r2SCAN+rVV10 gives a vacancy of Sn beside an adatom of H in free-standing monolayer 1T-SnS2 a stable defect charge q (EF = midgap) of 1 e. r2SCAN+rVV10 gives N adatom on freestanding monolayer 1T-SnSe2 (remark: a further charge may be stable) a stable defect charge q (EF = midgap) of 0.00 e.